DFT results

compound; space group; system; functional; remark; result
Ni2PdPtSiGe3; Pm; uniaxial strain ∥ [001]: -2.4%; SevenNet-l3i5 (machine-learned potential); -; cell volume per atom 15 Å^3/atom
CoFe3S6; R-3; -; N12; -; ΔHf -0.4 eV atom⁻¹
μ-Nb6Co7; R-3m; -; r²SCAN; -; cell volume per atom 14 Å^3/atom
Bi2CuAuO2S2; P-4m2; keeping the AgCuBi2O2S2 lattice; N12-SX; -; "threshold energy for strong absorption (10 per micrometer) 2.081 eV; reflectivity at 589 nm 35.17 %; index of refraction at 589 nm 3.840; extinction coefficient κ (λ = 589 nm) 0.516; index of refraction at 193 nm 2.475; extinction coefficient κ (λ = 193 nm) 2.165"
La6As2P3Te; C2/m; -; MACE-MPA-0 (machine-learned potential); without LO-TO splitting; highest phonon wavenumber at q = 0 (without LO–TO splitting) 236 cm⁻¹
Ruddlesden–Popper Ti3Sr4O10; -; P = 3 GPa; r²SCAN; -; calculated minimum vertical band gap 2.651 eV
AgAuCdSiSe4; I-4; -; PBE0; -; calculated minimum vertical band gap 1.603 eV
BaZn2Si; Cmcm; -; PET-OMat-S (machine-learned potential); -; bulk elastic modulus 39 GPa
Pt8Sc2P; P4/mmm; P = 1.5 GPa; N12; -; cell volume per atom 15 Å^3/atom
VAuF6; R-3; uniaxial strain ∥ [0001]: +2%; MACE-MPA-0 (machine-learned potential); -; "strain-induced change in total energy 0.111 meV per atom; uniaxial normal stress (compression negative) 0.062 GPa"
TlAg2RbSe2; P-3m1; P-3m1 site ordering, fraction of unlike pairs = 62%; r²SCAN; -; ΔHf -0.6 eV atom⁻¹
Pd7Fe; Fm-3m; +2.25% equibiaxial strain in (110), other strain components zero; PBEsol; -; "strain-induced change in total energy 18.93 meV per atom; ⟨σ∥⟩ (tension positive) 8.942 GPa"